Simulation summary

With r2SCAN+U, we obtain for monoclinic SrMn$_3$(P$_2$O$_7$)$_2$ (P2$_1$/c, no. 14) a m$_e$* of 0.49 m_e.
Calculations on NiPS (P213) with r²SCAN yield a magnetic moment per atom of 0.2 μB per atom.
Calculations on RbTaS₃ (P2₁/m, no. 11) with r2SCAN+rVV10 yield a number of 4p electrons per rubidium atom in filled states of 6.0, a Rb 4p-band center vs. VBM (occupied states) of -10.17 eV, a number of 5d electrons per tantalum atom in filled states of 3.6, a number of 3p electrons per sulfur atom in filled states of 4.6 and a S 3p-band center vs. VBM (occupied states) of -2.20 eV.
Calculations on orthorhombic YMg$_5$Pt$_2$ (Immm, no. 71) with r²SCAN yield a single-crystal elastic constant C11 of 86.8 GPa, a single-crystal elastic constant C12 of 49.4 GPa, a single-crystal elastic constant C13 of 67.9 GPa, a single-crystal elastic constant C22 of 125 GPa, a single-crystal elastic constant C23 of 39.6 GPa and a single-crystal elastic constant C33 of 114 GPa.
Calculations on monoclinic AuSbSe$_3$ (C2/m, no. 12) with r2SCAN+rVV10 shifted to the HSE06 gap yield a calculated absorption onset energy minus bandgap of 0.26 eV, a threshold energy for direct absorption of 10 per micrometer of 0.85 eV, a direct-transition absorption coefficient α(589 nm) of 33 per μm and a maximum theoretical PV efficiency for a 0.5-micrometer-thick absorber (direct absorption only) of 12.9 %.
Calculations on monoclinic Zr$_2$Mn$_2$C$_3$ (C2/m, no. 12) with r²SCAN yield a formation energy of -0.5 eV atom⁻¹.
With r²SCAN, we obtain for Fe2PtCu (P4/mmm) a Drude plasma energy ħΩ_p of 5.99 eV, an RMS Fermi velocity of 5.71 ×10⁵ m/s, a figure of merit ρ$_{0λ}$ of 9.84 ×10⁻¹⁶ Ω m², a ħω_p,min of 5.41 eV, a ħω_p (max) of 6.26 eV and a product of resistivity and electron mean free path along the most favourable axis of 9.10 ×10⁻¹⁶ Ω m².
With r²SCAN, we obtain for orthorhombic Sr$_5$(BO$_3$)$_3$Br (C222$_1$, no. 20) a single-crystal elastic constant C44 of 27.9 GPa, a single-crystal elastic constant C55 of 11.4 GPa and a single-crystal elastic constant C66 of 29.5 GPa.
Calculations on monoclinic C$_5$H$_8$O$_5$ (C2, no. 5) with r2SCAN+rVV10 yield a m$_e$* of 9.60 m_e.
With r2SCAN+rVV10, we obtain for C2H8N4O3 (P21/c) a m$_h$* (∥ a) of 4.6 m_e, a m$_h$* (∥ b) of 6.7 m_e and an out-of-plane hole effective mass (⊥ ab) of 19 m_e.
With r²SCAN, we obtain for tetragonal TiVMnCo (P4mm, no. 99) a m(V) of 0.42 μ_B, a m(Mn) of -0.55 μ_B and a m(Co) of 1.27 μ_B.
With r2SCAN shifted to the HSE06 gap + SOC, we obtain for tetragonal Ba$_2$Ca$_2$BiAsO (I4mm, no. 107) a calculated absorption onset energy minus bandgap of 0.03 eV, a threshold energy for direct absorption of 10 per micrometer of 2.21 eV, a direct-transition absorption coefficient α(589 nm) of 7.1 per μm and a maximum theoretical PV efficiency for a 0.5-micrometer-thick absorber (direct absorption only) of 11.6 %.